Calculated properties

compound & space group & system & functional & remark & overall ΔE per removed atom [eV] \\
\hline
bulk solid phase of MgF2 & P42/mnm & etch reaction MgF2(s) + CF3COOH(g) → MgF(CF3COO)(g) + HF(g) & rev-vdW-DF2//r²SCAN+rVV10 & only r2SCAN+rVV10 has a lab check's verdict & 3.44 \\